Simulation summary

1. L10 AuCu, (001) biaxial strain, ε = +1%: PBE frequency of the lowest Γ-point optical mode (negative values denote imaginary frequencies) 145.7 cm-1